Calculated properties

Within RPBE//rev-vdW-DF2, the reaction HF* → F* + H* on Al/Ru-terminated RuAl(110) is found to have an activation energy from the adsorbed reactant of 0.32 eV and an energy of the activated complex relative to the reactant in the gas phase of 0.27 eV.
Within r²SCAN+rVV10//rev-vdW-DF2, the loss of one H atom from adsorbed CH₂CCH to the Rh(100) surface, leaving CHCCH* and H* (remark: the same calculation in rev-vdW-DF2 missed its lab check) is found to have an activation energy from the adsorbed reactant of 0.79 eV.
the reaction HCOOH* → COOH* + H* on Mo(110) precovered with 7.1 CO per nm² (1.12 nm² cell) was studied in rev-vdW-DF2 (remark: this method missed its lab check on clean surfaces' barriers; the barrier may be too high, as the path starts above the reactants' lowest state), where its activation energy from the adsorbed reactant equals 0.42 eV, its E_a of the reverse step, with the products adsorbed apart as the reference equals 0.85 eV and its transition-state destabilization relative to the clean surface, both energies referenced to the gas (positive = less stable) equals 0.27 eV.
Within r²SCAN+rVV10//rev-vdW-DF2, the reaction Ta((CH3)3CN)(HN(CH3)2)N* → Ta((CH3)3CN)N* + HN(CH3)2* on N-terminated ε-TaN(10-11) (remark: the same calculation in rev-vdW-DF2 missed its lab check; the barrier may be far too high, as the path may not begin at the reactant's lowest pose; the saddle is mainly another motion than the bond's breaking) is found to have an activation energy from the adsorbed reactant of 1.35 eV.
Within RPBE//rev-vdW-DF2, acetylacetonate (acac*) → CH₃C(O)CHC(CH₂)O* + H* over Al-terminated NiAl(100) (acac: acetylacetonate) is found to have an activation energy from the adsorbed reactant of 0.73 eV.
the reaction Co(cyclo[CCHCHCHCH])* → Co* + cyclo[CCHCHCHCH]* on Co/Si-terminated CoSi2(110) was studied in rev-vdW-DF2 (remark: this method missed its lab check; the saddle has no imaginary mode on a rigid slab), where its activation energy from the adsorbed reactant equals 0.58 eV.
Within optB88-vdW//rev-vdW-DF2, the reaction Ir(EtCp)(cod)* → Ir(cyclo[CH2CH2CHCHCH2CHCHCH])(EtCp)* + H* on Ir(100) (cod: 1,5-cyclooctadiene) (remark: the same calculation in rev-vdW-DF2 missed its lab check) is found to have an activation energy from the adsorbed reactant of 0.57 eV and an energy of the activated complex relative to the reactant in the gas phase of -1.27 eV.
the dissociation step *CH₃NC(CH₃)(O)NCH₂ → *CH₃NC(CH₃)O + *CH₂N on the (0001) facet of Co was studied in optB88-vdW//rev-vdW-DF2 (remark: the same calculation in rev-vdW-DF2 missed its lab check), where its activation energy from the adsorbed reactant equals 0.14 eV.
CH₂* → CH* + H* on the Al-terminated D0₂₃ ZrAl₃(110) surface was studied in optB88-vdW//rev-vdW-DF2 (remark: the same calculation in rev-vdW-DF2 missed its lab check), where its activation energy from the adsorbed reactant equals 1.22 eV.
*SiFI₃ → *SiFI₂ + *I on Mo₅Si₃(110) (Si-terminated) was studied in rev-vdW-DF2 (remark: this method missed its lab check), where its activation energy from the adsorbed reactant equals 0.16 eV and its energy of the activated complex relative to the reactant in the gas phase equals -0.64 eV.
AlH(CH₃)₂(ad) → Al(CH₃)₂(ad) + H(ad) on Al/Co-terminated CoAl(110) precovered with CO at 6.6 × 10¹⁴ cm⁻² (surface cell area 0.91 nm²) was studied in RPBE//rev-vdW-DF2 (remark: only an estimate, as no saddle converged), where its activation energy from the adsorbed reactant equals 0.23 eV, its E_a of the reverse step, with the products adsorbed apart as the reference equals 0.85 eV, its energy of the activated complex relative to the reactant in the gas phase equals -0.44 eV and its transition-state destabilization relative to the clean surface, both energies referenced to the gas (positive = less stable) equals 1.36 eV.
Ti(C₆H₆)₂* → Ti(C₆H₆)* + C₆H₆* on the Si-terminated C49-TiSi₂(021) surface (a < c < b) was studied in r²SCAN+rVV10//rev-vdW-DF2 (remark: the same calculation in rev-vdW-DF2 missed its lab check; the path may rise further; only an estimate, as no saddle converged), where its activation energy from the adsorbed reactant equals 0.14 eV and its energy of the activated complex relative to the reactant in the gas phase equals -0.84 eV.
Within r²SCAN+rVV10//rev-vdW-DF2, the reaction Al(CH3CH(CH2)CH3)2(Cp)* → Al(CH3CH(CH2)CH3)(Cp)* + CH3CH(CH2)CH3* on Al/Cu-terminated η2-CuAl(001) (axes b < c < a) (remark: the same calculation in rev-vdW-DF2 missed its lab check; an adsorbate's ring lies on the surface, and has nearly left its metal) is found to have an activation energy from the adsorbed reactant of 0.08 eV.
Within RPBE//rev-vdW-DF2, the reaction Si₃H₈* → SiH₃SiH₂SiH₂* + H* on Ni-terminated δ-Ni₂Si(100) (axes b < a < c) precovered with 2.9 PF₃ per nm² (surface cell area 1.05 nm²) (remark: the layer rearranges into a higher form than its reference, and a lower one may exist; an adsorbate has partly split; it may split as it lands) is found to have an activation energy from the adsorbed reactant of 0.05 eV.
Al(C₂H₅)₃* → Al(C₂H₅)₂* + C₂H₅* over Al-terminated θ-phase CuAl₂(001), hfac precoverage 1.1 nm⁻² (1.83 nm² cell, hfac: hexafluoroacetylacetonate) was studied in r²SCAN+rVV10//rev-vdW-DF2 (remark: the same calculation in rev-vdW-DF2 missed its lab check on clean surfaces' barriers; the surface itself rearranges), where its activation energy from the adsorbed reactant equals 0.29 eV and its energy of the activated complex relative to the reactant in the gas phase equals -1.13 eV.
Within rev-vdW-DF2, RhCl(CO)* → RhCl* + CO* over RhAl(110) terminated by Al and Rh, Cl precoverage 4.0 nm⁻² (surface cell area 1.01 nm²) (remark: this method missed its lab check on clean surfaces' barriers; the layer rearranges into a higher form than its reference, and a lower one may exist; the barrier may be too high, as the path starts above the reactants' lowest state) is found to have an activation energy from the adsorbed reactant of 1.05 eV.
Within r²SCAN+rVV10//rev-vdW-DF2, the reaction Ru(CH3C(CH2)CHC(CH2)CH2)(dmpd)* → Ru(dmpd)* + CH3C(CH2)CHC(CH2)CH2* on Ru(10-15) (dmpd: 2,4-dimethylpentadienyl) (remark: the same calculation in rev-vdW-DF2 missed its lab check; only an estimate, as no saddle converged) is found to have an activation energy from the adsorbed reactant of 0.71 eV.
the reaction AlH(CH3)2* → Al(CH3)2* + H* on Al/Sc-terminated Al3Sc(111) precovered with 3.0 (Cp) per nm² (2.03 nm² cell) was studied in optB88-vdW//rev-vdW-DF2 (remark: the same calculation in rev-vdW-DF2 missed its lab check on clean surfaces' barriers; the surface itself rearranges; may include a further rebuilding of the surface), where its activation energy from the adsorbed reactant equals 0.18 eV, its E_a of the reverse step, with the products adsorbed apart as the reference equals 0.33 eV and its energy of the activated complex relative to the reactant in the gas phase equals -1.24 eV.
Within r²SCAN+rVV10//rev-vdW-DF2, the reaction Ni(CH2CHCH2)(Cp)* → Ni(CH2CHCH2)* + (Cp)* on Ni/Si-terminated NiSi(111) precovered with 2.6 Si per nm² (surface cell area 1.16 nm²) (remark: the same calculation in rev-vdW-DF2 missed its lab check on clean surfaces' barriers; DFT didn't follow the whole path) is found to have an activation energy from the adsorbed reactant of 1.10 eV.
the reaction SiH2I2* → SiHI2* + H* on Si-terminated PtSi(011) (axes b < a < c) precovered with 3.8 CH2CHCH2 per nm² (surface cell area 1.58 nm²) was studied in RPBE//rev-vdW-DF2 (remark: the barrier may be too high, as the path starts above the reactants' lowest state; the layer rearranges into a higher form than its reference, and a lower one may exist; the reactant is unbound in this method, so this means little), where its activation energy from the adsorbed reactant equals 1.22 eV.
the reaction Sc(CH3C(O)CHC(CH2)O)(acac)2* → Sc(acac)2* + CH3C(O)CHC(CH2)O* on Sc/Si-terminated ScSi(010) (axes c < a < b) (acac: acetylacetonate) was studied in r²SCAN+rVV10//rev-vdW-DF2 (remark: the same calculation in rev-vdW-DF2 missed its lab check; the saddle has no imaginary mode on a rigid slab), where its activation energy from the adsorbed reactant equals 0.96 eV.
Within RPBE//rev-vdW-DF2, the reaction MoCp2* → Mo(cyclo[CCHCHCHCH])(Cp)* + H* on Si-terminated hexagonal MoSi2(10-11) (remark: the surface itself rearranges; a lower path, on which other bonds change too, may exist; a much lower path may exist) is found to have an activation energy from the adsorbed reactant of 1.29 eV.
Cl–H bond cleavage (HCl* → Cl* + H*) on the F-covered (12.1 atoms/nm²) Si termination of tetragonal WSi₂(112) (surface cell area 1.24 nm²) was studied in RPBE//rev-vdW-DF2 (remark: the surface itself rearranges; the layer has a lower arrangement that the search missed; the layer rearranges into a higher form than its reference, and a lower one may exist; the search may have missed a lower arrangement of the layer; may include a further rebuilding of the surface; the saddle is mainly another motion than the bond's breaking), where its activation energy from the adsorbed reactant equals 1.23 eV.
Within rev-vdW-DF2, the decomposition of NbF₅* to NbF₄* + F* over silicon-terminated NbSi₂(101̄2) with preadsorbed hydrogen (9.8 atoms/nm²) (surface cell area 1.53 nm²) (remark: this method missed its lab check on clean surfaces' barriers; it may split as it lands; the layer rearranges into a higher form than its reference, and a lower one may exist) is found to have an activation energy from the adsorbed reactant of 0.43 eV.
the reaction SiCl4* → SiCl3* + Cl* on Co/Si-terminated CoSi(100) precovered with 6.8 Cl per nm² (1.17 nm² cell) was studied in rev-vdW-DF2 (remark: this method missed its lab check on clean surfaces' barriers; the surface itself rearranges; the layer rearranges into a higher form than its reference, and a lower one may exist; DFT didn't follow the whole path), where its activation energy from the adsorbed reactant equals 1.79 eV and its energy of the activated complex relative to the reactant in the gas phase equals 1.43 eV.
the fragmentation of adsorbed Ni(C₂H₄)Cl into NiCl and C₂H₄ adspecies on Al-terminated Ni₂Al₃(101̄1) was studied in optB88-vdW//rev-vdW-DF2 (remark: the same calculation in rev-vdW-DF2 missed its lab check; a bond is so stretched that an adsorbate may be little more than its pieces; the barrier may be too low, as DFT didn't follow the whole path), where its activation energy from the adsorbed reactant equals 0.67 eV.
the reaction Hf(NH3)I3* → HfI3* + NH3* on Hf/N-terminated HfN(100) was studied in RPBE//rev-vdW-DF2, where its activation energy from the adsorbed reactant equals 0.71 eV.
Within optB88-vdW//rev-vdW-DF2, breakdown of CCHCHCHC already adsorbed on platinum (111) into CHCHCHC* and adsorbed C (remark: the same calculation in rev-vdW-DF2 missed its lab check; the barrier may be too low, as DFT didn't follow the whole path) is found to have an activation energy from the adsorbed reactant of 1.75 eV.
the reaction SiBrCl* → SiCl* + Br* on Si-terminated ZrSi2(021) (axes c < a < b) was studied in optB88-vdW//rev-vdW-DF2 (remark: the same calculation in rev-vdW-DF2 missed its lab check), where its activation energy from the adsorbed reactant equals 0.28 eV.